First-principles data

With DFT-LDA, we obtain for Ta₂MoS₄Se₂ (space group P6̄m2) a N(E) within ~0.2 eV of EF of 0.579 states/eV per atom.
Calculations on Zr₈W (space group I4/mmm) with r2SCAN+SOC yield a N(E) within ~0.2 eV of EF of 1.535 states/eV per atom.
Calculations on SrRu₂Se₆ (space group P3̄1m) with LAK yield a N(E) within ~0.2 eV of EF of 0.254 states/eV per atom.
With PBEsol+SOC, we obtain for Co2Pd2Si (space group Cmmm) a N(E) within ~0.2 eV of EF of 1.409 states/eV per atom, a largest single-site spin moment (m_max) of 1.352 Bohr magnetons and a maximum absolute local orbital moment of 0.091 Bohr magnetons.
With r2SCAN+D3(BJ), we obtain for VSn2SSe5 (space group P3m1) (on the lattice of TaSn2SSe5) a N(E) within ~0.2 eV of EF of 0.280 states/eV per atom, a spin polarization near the Fermi level of 80.29 % and a largest single-site spin moment (m_max) of 1.486 Bohr magnetons.
Calculations on Ag₃CuAl₄ (space group Pmmm) with r2SCAN meta-GGA yield a N(E) within ~0.2 eV of EF of 0.331 states/eV per atom.
Calculations on HfAuB₄ (space group P6/mmm) with r2SCAN meta-GGA yield a N(E) within ~0.2 eV of EF of 0.331 states/eV per atom.
With SCAN, we obtain for WSb2 (space group I4/mcm) a N(E) within ~0.2 eV of EF of 0.638 states/eV per atom.
With HSEsol, we obtain for Lu₂Pt₅Si₂ (space group P4/mmm) a N(E) within ~0.2 eV of EF of 0.250 states/eV per atom.
With r2SCAN meta-GGA, we obtain for Fe₄Rh₅Zn (space group P4/mmm) a N(E) within ~0.2 eV of EF of 0.485 states/eV per atom, a spin polarization near the Fermi level of -68.26 % and a largest single-site spin moment (m_max) of 3.402 Bohr magnetons.
Calculations on Mo₂Ru (space group P3̄m1) with r2SCAN+rVV10 yield a N(E) within ~0.2 eV of EF of 1.125 states/eV per atom.
With DFT (PBEsol), we obtain for MnPt₄Ni₃ (space group I4/mmm) a N(E) within ~0.2 eV of EF of 1.389 states/eV per atom, a spin polarization near the Fermi level of -1.92 % and a largest single-site spin moment (m_max) of 3.248 Bohr magnetons.
With r2SCAN meta-GGA, we obtain for PtAlIn (space group P4/nmm) (uniaxially strained by +1.5% along [100]) a N(E) within ~0.2 eV of EF of 0.372 states/eV per atom, an E_strained − E_unstrained of 1.575 meV/atom and a tension-positive uniaxial stress of 1.621 GPa.
With r2SCAN meta-GGA, we obtain for Ta₆AlGaP (space group P6̄) a N(E) within ~0.2 eV of EF of 0.481 states/eV per atom.
Calculations on BaO₄ (space group P2/m) (fixed SrO₄ cell) with DFT (PBEsol) (remark: doubtful: a missing or small moment may come from starting with too little spin, or none) yield a N(E) within ~0.2 eV of EF of 1.201 states/eV per atom.
With DFT (PBEsol), we obtain for cubic trivanadium silicide (uniaxially strained by -0.75% along [111]) a N(E) within ~0.2 eV of EF of 1.505 states/eV per atom, an E_strained − E_unstrained of 0.366 meV/atom and a tension-positive uniaxial stress of -1.389 GPa.
Calculations on RuCo₆Ni (space group P4/mmm) with SOGGA yield a N(E) within ~0.2 eV of EF of 1.356 states/eV per atom, a spin polarization near the Fermi level of -24.44 % and a largest single-site spin moment (m_max) of 1.597 Bohr magnetons.
Calculations on TaNi₄Al₅ (space group P4/mmm) ((001) biaxial strain, ε∥ = +1.5%, ε⊥ = 0) with r2SCAN meta-GGA yield a N(E) within ~0.2 eV of EF of 0.393 states/eV per atom, an E_strained − E_unstrained of 6.322 meV/atom and a mean in-plane stress σ∥ (positive = tensile) of 5.481 GPa.
Calculations on Sr₂AuPd₃Ga₄ (space group P4̄m2) with mBEEF yield a N(E) within ~0.2 eV of EF of 0.495 states/eV per atom.
With r2SCAN meta-GGA, we obtain for Nb₂MoIr (space group Fm3̄m) a N(E) within ~0.2 eV of EF of 0.786 states/eV per atom, an average Fermi velocity of 4.169 10⁵ m/s, a G_VRH of 100.6 GPa, a VRH-averaged elastic modulus E of 266.2 GPa, an elastic stiffness constant C11 of 390.5 GPa and an elastic stiffness constant C12 of 180.3 GPa.
With r2SCAN+SOC, we obtain for SrCuSi₂ (space group Cmcm) a N(E) within ~0.2 eV of EF of 0.319 states/eV per atom.
Calculations on Al₅N₂PAs₂ (space group R3m) with r2SCAN meta-GGA yield a N(E) within ~0.2 eV of EF of 0.037 states/eV per atom.
Calculations on Sr₂Cu₂CdGe₃ (space group Amm2) with optB88-vdW yield a N(E) within ~0.2 eV of EF of 0.507 states/eV per atom.
With LAK, we obtain for ordered LaIr₂Ge₀.₅Si₁.₅ (space group P4̄m2) (-2.4% (001) biaxial strain) (remark: doubtful) a N(E) within ~0.2 eV of EF of 0.530 states/eV per atom.
With AM05, we obtain for Pt4Cu3Sn (space group I4/mmm) a N(E) within ~0.2 eV of EF of 0.344 states/eV per atom.
With DFT (PBEsol), we obtain for CoNi2Al3 (space group P4/mmm) (on the lattice of CoNi2Ga3) a N(E) within ~0.2 eV of EF of 0.478 states/eV per atom, a G_VRH of 86.69 GPa, a VRH-averaged elastic modulus E of 222.2 GPa, an elastic stiffness constant C12 of 117.2 GPa, an elastic stiffness constant C13 of 142.6 GPa and an elastic stiffness constant C44 of 129.9 GPa.
Calculations on LaCoGe (space group P4/nmm) with r2SCAN meta-GGA (remark: doubtful: it relaxed to a cell whose proportions differ from the given one's by over 8%) yield a N(E) within ~0.2 eV of EF of 0.612 states/eV per atom, a spin polarization near the Fermi level of -27.33 %, a largest single-site spin moment (m_max) of 1.465 Bohr magnetons and an atomic orbital magnetic moment (most magnetic element) of 0.065 Bohr magnetons.
With DFT (PBEsol), we obtain for LuPd₃ (space group Pm3̄m) a N(E) within ~0.2 eV of EF of 0.645 states/eV per atom, an average Fermi velocity of 3.867 10⁵ m/s, a G_VRH of 67.42 GPa, a VRH-averaged elastic modulus E of 177.0 GPa, an elastic stiffness constant C11 of 216.5 GPa and an elastic stiffness constant C12 of 128.0 GPa.
Calculations on BaRh₃Sn₂ (space group P6/mmm) (-2% (112̄0) biaxial strain) with HSE06 hybrid DFT (remark: doubtful) yield a N(E) within ~0.2 eV of EF of 0.239 states/eV per atom and an E_strained − E_unstrained of 13.47 meV/atom.
With vdW-DF-cx, we obtain for AlMo₅ (space group Cmmm) (+1.5% (010) biaxial strain) a N(E) within ~0.2 eV of EF of 0.831 states/eV per atom.
Calculations on Co₇Sn (space group Fm3̄m) (uniaxially strained by +0.8% along [110]) with LAK yield a N(E) within ~0.2 eV of EF of 0.740 states/eV per atom, a spin polarization near the Fermi level of -60.94 % and a largest single-site spin moment (m_max) of 1.968 Bohr magnetons.
Calculations on MoCo₄Al₅ (space group P4/mmm) ((100) biaxial strain, ε∥ = -3%, ε⊥ = 0) with MS-PBEl yield a N(E) within ~0.2 eV of EF of 0.520 states/eV per atom.